Cl6 Fe1 Sc1 in R3, atomically thin sheet, 1L by DFT (LDA) → net magnetic moment μ 0.62 Bohr magnetons per atom
Cr2CN in P-3m1, (0001) surface, 8.1 Å film by DFT-PBE → net magnetic moment μ 0.00 Bohr magnetons per atom